Compound & Symmetry & Case & Theory & Remark & Result \\
\hline
W in place of Nb at the 180° domain wall on (11-20) in R3c LiNbO3 & - & the Y wall, charge +1, defect at (0.5, 0.5, 0.5) of the non-polar parent's rhombohedral cell, one defect per 82 Å² of wall & HSE06 on r2SCAN+rVV10 geometries & not checked against measurements & domain-wall motion barrier without the defect, for the same wall area 0.219 eV \\
neutral Ni atom interacting with a neutral Xe atom in vacuum & - & most stable electronic state found & scalar-relativistic r2SCAN & - & relative energy E_rel of the second-lowest vs. the lowest electronic configuration found at 2.2 Å 0.09 eV; relative energy E_rel of the second-lowest vs. the lowest electronic configuration found at 2.4 Å 0.19 eV; relative energy E_rel of the second-lowest vs. the lowest electronic configuration found at 2.6 Å 0.16 eV; relative energy E_rel of the second-lowest vs. the lowest electronic configuration found at 2.8 Å 0.14 eV \\
a-SiO2 with a surface OH coverage of 4.1 per nm² & - & reaction O-H* + Ru(chd)(CO)3 → O-Ru(CO)3(chd·H)* (Ru(chd)(CO)3 = tricarbonyl(1,3-cyclohexadiene)ruthenium) at a full inhibitor layer of trimethoxy(propyl)silane (bound by Si(nPr)(OMe)3 + H* → SiC5H13O2* + CH4O; 2.8 per nm²), less one molecule per cell,, cell footprint 1.45 nm² & r2SCAN+rVV10 & one patch of a glass that a learned potential made; the slab has a lower form & net Bader charge of the reacting Ru atom at the TS 0.98 e; net Bader charge of the reacting C atom at the TS 0.01 e \\
gaseous PtBr & - & - & ωB97M-V//PBE0-D3(BJ) & spin-orbit coupling is treated only roughly; the program warned about an electronic state & ground-spin-state multiplicity 2 \\
the gas-phase protolysis Rh(CH2CHCH2)3 + N2H4 → Rh(CH2CHCH2)2(NH2NH) + CH3CHCH2 & - & - & transition-state theory with Eckart tunneling on PBE0-D3(BJ)//ωB97X-D3(BJ) & the same calculation in ωB97M-V missed its lab check on rates & log₁₀ of the rate coefficient in cm³ molecule⁻¹ s⁻¹ at 100 °C in the high-pressure limit -22.7; log₁₀ of the rate coefficient in cm³ molecule⁻¹ s⁻¹ at 200 °C in the high-pressure limit -21.1; log₁₀ of the rate coefficient in cm³ molecule⁻¹ s⁻¹ at 300 °C in the high-pressure limit -20.0; log₁₀ of the rate coefficient in cm³ molecule⁻¹ s⁻¹ at 400 °C in the high-pressure limit -19.2 \\
β-Si3N4(0001) with 6.0 NH2 and 6.0 NH per nm² & - & Hf atom (in Cl2H3HfN2; bonded to 2 N and 2 Cl, and to 4 N of the surface) of the adsorbed product of the step N-HfCl3* + N2H4 → N-HfCl2(NHNH2)* + HCl (earlier: HfCl4 binds at N-H and loses Cl as HCl), coverage 0.67 per nm² & PBEsol ΔSCF on r2SCAN+rVV10 geometries & not checked against measurements; the product may have lower forms; less sure for a transition metal in a compound & Hf 4f7/2 XPS peak shift in binding energy, referenced to Hf with 4 bonded Cl neighbours in HfCl4 vapour -4.28 eV \\
aqueous Si(OSi(OH)3)2F-OSi(OH)3 & - & before any attack on the bond shown by the dash & ωB97M-V/SMD//B3LYP-D4 & - & Wiberg bond index of the Si–O bond to the leaving group 0.74; IAO net charge q(Si) of the central atom 2.04 e; leaving-oxygen IAO charge -1.02 e; HOMO eigenvalue -11.605 eV; LUMO eigenvalue (state may have diffuse character) 0.393 eV \\
reaction RuOF4(g) + 3 H2(g) → Ru(s) + H2O(g) + 4 HF(g) & - & - & optB88-vdW//rev-vdW-DF2 & this method missed its lab check, putting depositions too far uphill & electronic contribution to the reaction energy -4.37 eV; ΔG at 200 °C with each gas at 1 bar -4.78 eV; ΔG at 300 °C with each gas at 1 bar -4.96 eV; ΔG at 400 °C with each gas at 1 bar -5.13 eV \\
bare Cu(111) versus methylated amorphous SiO2 (a model of SiOCH), with 2.8 Si-CH3 and 1.4 OH per nm² & - & initial uptake of (diisopropylamino)silane after the inhibitor butanethiol (100 Pa; a full layer wherever it stays), precursor at 10 Pa & transition-state theory on optB88-vdW//r2SCAN+rVV10 (no better than guessing on published processes) & r2SCAN+rVV10 missed its lab check on sticking probabilities; first steps on ideal surfaces, not a film's selectivity; one patch of a glass that a learned potential made; the slab may have a lower form; this approach missed its lab check on selectivity; uptake on Cu(111) is rough & base-10 logarithm of the uptake rate on Cu(111) relative to SiOCH at 150 °C -37.1; base-10 logarithm of the uptake rate on Cu(111) relative to SiOCH at 250 °C -29.8 \\
4H-SiC & - & N_{i}–C_{i} center, 4H polytype, charge 0, spin 1/2, about C1 symmetry, nucleus: C with 2 C at 1.43 to 1.50 Å and 1 Si at 1.72 Å, part of the defect and with the most spin & DD-PBE0 on HSE06 geometries & this charge is never the stable one & ¹³C Fermi contact term a 46.8 MHz; anisotropic ¹³C HFC A_aniso (A∥ = A_iso + 2A_aniso) 48.4 MHz; atomic spin population (Voronoi partitioning) 0.478 electrons \\
amorphous In-Zn oxide (In:Zn = 2:1) & - & O atom (bonded to 3 In and 1 Zn; to 4 In without the defect; 2.97 Å from the defect) at interstitial H (charge -1; as H on metal; nearest metals Zn at 1.7 Å, In at 1.8 Å, Zn at 3.0 Å, In at 3.2 Å and In at 3.3 Å) & LAK on r2SCAN geometries & such values missed their lab check; a learned potential made the glass; usually not the lowest form at this charge; the sign means little, as η is near 1 & ¹⁷O quadrupolar coupling constant C_Q -1.58 MHz \\
otherwise clean Si(001)-2×1 with one Ge atom occupying the closest equivalent top site that is not bonded to the site & - & reaction BH2* → BH* + H* (decomposition of an adsorbed fragment; the group's H moves to a surface Si atom that is three or more bonds from its site, and its B atom bonds to a surface Si atom that is two bonds from its site) at the two atoms of one dimer (Si-BH2 and Si-H), cell cross-section 2.36 nm² parallel to the surface & transition-state theory on r2SCAN+rVV10 & this method missed its lab check on barriers; a bare dimer is flat rather than buckled in some state; a spin crossing wasn't calculated; a structure isn't fully relaxed; the surface rearranged as it relaxed & log10[k(400 °C)/s⁻¹] 0.9; log10[k(600 °C)/s⁻¹] 3.8; log10[k(800 °C)/s⁻¹] 5.6; log10[k(1000 °C)/s⁻¹] 6.9 \\
gas-phase dissociative ionization e⁻ + Mo(NtBu)H2 → MoH2 + NtBu⁺ (rearranged) + 2 e⁻ & - & - & ωB97M-V//ωB97X-D3(BJ) & not checked against measurements; unsure, as CCSD(T) disagrees & 0 K thermochemical threshold energy 10.39 eV \\
In2O3 in the amorphous phase & - & O atom (bonded to 4 In at 2.15 to 2.34 Å), quenched structure 3, no defects & HSE06 on r2SCAN geometries & such values missed their lab check; a learned potential made the glass & ¹⁷O quadrupolar coupling constant C_Q 1.83 MHz \\
NbSi2 & P6222 & randomly placed interstitial O atoms, 5.8 per 100 lattice sites & GGA-PBEsol & - & shortest O–O distance 2.35 Å; closest O···Nb contact 2.04 Å; closest O···Si contact 1.65 Å; shortest Nb–Nb distance 3.04 Å; closest Nb···Si contact 2.34 Å; shortest Si–Si distance 2.30 Å \\
Co & Fm-3m, No. 225 & self-supporting film (orientation (111), thickness 1.8 nm), d = 9 ML, current parallel to [1-21], T = 300 K & GGA-PBEsol & not checked against measurements; a lower magnetic state may have been missed & ballistic conductance per width G/W at -0.2 eV relative to the Fermi level 26.8 G₀/nm; ballistic conductance per width G/W at -0.1 eV relative to the Fermi level 27.7 G₀/nm; ballistic conductance per width G/W at +0.1 eV relative to the Fermi level 30.4 G₀/nm; ballistic conductance per width G/W at +0.2 eV relative to the Fermi level 31.5 G₀/nm \\
clean W(110) & - & Mo(C6H6)2 adsorbed on a full inhibitor layer of acetic acid (bound by AcOH → C2H3O2* + ½ H2; 7.4 per nm²), 1.48 nm² periodic slab, gas held at 10 Pa & transition-state theory on optB88-vdW//r2SCAN+rVV10 & not checked against measurements; a structure isn't fully relaxed; with estimated vibrations & log10(equilibrium coverage) of the molecularly adsorbed species at 250 °C, as a fraction of sites and with reactions neglected -8.3 \\
hydroxylated (0001) surface of α-Al2O3 with a bridging OH density of 15.3 nm⁻² & - & reaction O-H* + SiH2I2 → O-SiH2I* + HI (first ligand exchange), cell cross-section 1.37 nm² parallel to the surface & r2SCAN+rVV10 & the saddle covers only part of the step & zero-point correction to the activation barrier (from an intermediate) -0.10 eV; ZPE(TS) − ZPE(separated reactants) 0.03 eV \\
ScCu2Si2 & I4/mmm & - & PBEsol + Boltzmann transport & the same calculation in r2SCAN missed its lab check & electron-phonon resistivity at 295 K along [100] 9.11 μΩ·cm; electron-phonon resistivity at 295 K along [001] 10.1 μΩ·cm; directionally averaged electron-phonon resistivity at 295 K 9.41 μΩ·cm \\
amorphous oxide with a metal composition of In:Ga:Zn = 1:2:1 & - & O atom (bonded to 2 Ga and 1 Zn; to 3 Ga and 1 Zn without the defect; 2.65 Å from the defect) at an O vacancy (charge 0; the missing O was bonded to 1 In, 2 Ga and 1 Zn; nearest metals Ga at 1.6 Å, In at 1.7 Å, Ga at 2.1 Å, Zn at 2.5 Å and Zn at 3.6 Å) & r²SCAN & not checked against measurements; a learned potential made the glass; with the core hole its sign may differ & initial-state O 1s core-level shift (CLS) from the mean O binding energy in the defect-free film -0.01 eV; initial-state ΔBE(O 1s) vs. the same atom without the defect 0.22 eV \\
OH adsorbed on Al/Ir-terminated IrAl(110) & - & - & RPBE//rev-vdW-DF2 & the same calculation in rev-vdW-DF2 missed its lab check & reaction energy of formation from gaseous H2O and gaseous H2 -0.07 eV \\
Si & Fd-3m, No. 227 & ordered C-for-Si substitution (1 per 32 Si sites), electrically neutral I-43m cell of Si31C, tensile test along [111], fully relaxed apart from the imposed strain & r²SCAN & - & stored elastic energy at 1% elongation 1.2 meV per atom; stored elastic energy at 2.5% elongation 7.5 meV per atom; stored elastic energy at 5% elongation 28.9 meV per atom; stored elastic energy at 7.5% elongation 62.9 meV per atom; stored elastic energy at 10% elongation 107.4 meV per atom; stored elastic energy at 12.5% elongation 160.4 meV per atom \\
all-amorphous HfO2-on-In3GaZn2O8 stack & - & Hf atom (bonded to 6 O at 2.02 to 2.25 Å; 0.1 Å into the amorphous In3GaZn2O8 from the interface) in a stack & PBEsol ΔSCF on HSE06 geometries & atoms' shifts narrowly missed their lab check; one small model of the interface; the frozen core made Hf's shifts 21% too large in test molecules; includes this model's interface dipole & Hf 4f chemical shift from the average binding energy in the bulk-like region of the amorphous HfO2 0.41 eV; Hf 4f binding-energy shift in the initial-state approximation, referenced to the mean line inside the amorphous HfO2 layer 0.47 eV; final-state contribution to the Hf 4f core-level shift relative to the mean line inside the amorphous HfO2 -0.06 eV \\
clean Cu(111) & - & HfCl4 adsorbed on a full inhibitor layer of trichloro(propyl)silane (bound by Si(nPr)Cl3 → SiC3H7Cl2* + Cl*; 2.0 per nm²), 1.48 nm² periodic slab, gas held at 10 Pa & transition-state theory on optB88-vdW//r2SCAN+rVV10 & not checked against measurements; the adsorbed precursor has a lower state, perhaps behind a barrier; with estimated vibrations & log10(equilibrium coverage) of the molecularly adsorbed species at 250 °C, as a fraction of sites and with reactions neglected -7.9 \\
wurtzite GaN alloyed with Be and Ti at 8.33% and 8.33% of the cation sites, respectively & - & fully relaxed, single Ga40Be4Ti4N48 SQS & LDA & not checked against measurements & √(C_33^D/ρ) 8.03 km/s \\
Si2(a) → 2 Si(a) step on a RuAl(100) slab with Al termination & - & - & harmonic transition-state theory on optB88-vdW//rev-vdW-DF2 & the same calculation in rev-vdW-DF2 missed its lab check on barriers & log10 of the forward rate constant in s⁻¹ at 200 °C 4.6; log10 of the forward rate constant in s⁻¹ at 300 °C 6.0; log10 of the forward rate constant in s⁻¹ at 400 °C 6.9; log10 of the reverse rate constant in s⁻¹ at 300 °C, per site at unit coverages 6.5 \\
gas-phase dissociative ionization e⁻ + nBuOH → CH3CH2CH2CH2O + H⁺ + 2 e⁻ & - & parent molecule: 1-butanol & PBE0-D3(BJ)//ωB97X-D3(BJ) & - & 0 K thermochemical threshold energy 17.80 eV \\
amorphous oxide with a metal composition of In:Ga:Zn = 1:3:2 & - & O atom (bonded to 3 Ga; 3.93 Å from the defect) at interstitial H (charge +1; as a hydroxyl; nearest metals Zn at 2.5 Å, In at 2.5 Å, Ga at 2.5 Å, Zn at 2.6 Å and In at 2.7 Å) & r²SCAN & such values missed their lab check; a learned potential made the glass & ¹⁷O quadrupolar coupling constant C_Q 5.28 MHz; electric field gradient asymmetry parameter 0.33 \\
formation of SiCl2N(CH3)2* and an adsorbed chlorine atom from SiCl3N(CH3)2* on silicon-terminated C49-type TiSi2(021) (Miller indices for a < c < b) & - & - & r2SCAN+rVV10//rev-vdW-DF2 & the same calculation in rev-vdW-DF2 missed its lab check & E_TS − E_IS, with the adsorbed reactant as initial state 0.85 eV; energy of the activated complex relative to the reactant in the gas phase 0.15 eV \\
a-InGaZnO4 at a low density of 5.24 g/cm³ & - & Ga atom (bonded to 4 O; 2.80 Å from the defect) at an O vacancy holding one H (charge -1; as H on metal; the missing O was bonded to 2 Ga and 2 Zn; nearest metals Ga at 1.8 Å, Zn at 2.5 Å, Ga at 2.9 Å, In at 3.3 Å and Zn at 3.5 Å) & LAK on r2SCAN geometries & such values missed their lab check; a learned potential made the glass; it may ionize in a larger cell; metals trap two of the electrons, and in HSE06 such forms are almost never as stable as charge +1; includes a lasting rearrangement of the glass & nuclear quadrupole coupling constant C_Q of ⁷¹Ga 30.4 MHz \\
aqueous Ge-O scission with HF as the etching species (Ge(OH)3-OGeH3 cluster for GeO2) & - & 3 extra explicit H2O, [etchant] = 1 M, associative pathway & PBE0-D3(BJ)/SMD//B3LYP-D4 & this method missed its lab check; the change with temperature is unreliable & common logarithm of the transition-state theory (TST) rate per bond per second in 1 molar etchant at 80 °C 4.5 \\
bare Ru(0001) versus amorphous Si3N4 with 4.3 NH2 and 4.3 NH per nm² & - & initial uptake of bis(ethylcyclopentadienyl)ruthenium after the inhibitor butylamine (100 Pa; a full layer wherever it stays), precursor partial pressure 10 Pa & transition-state theory on r2SCAN+rVV10 (no better than guessing on published processes) & this method missed its lab check on sticking probabilities; first steps on ideal surfaces, not a film's selectivity; one patch of a glass that a learned potential made; the slab has a lower form; this approach missed its lab check on selectivity; uptake on Ru(0001) is rough; uptake on Si3N4 is rough & base-10 logarithm of the uptake rate on Ru(0001) relative to Si3N4 at 150 °C 19.8; base-10 logarithm of the uptake rate on Ru(0001) relative to Si3N4 at 250 °C 15.2; base-10 logarithm of the uptake rate on Ru(0001) relative to Si3N4 at 350 °C 13.4 \\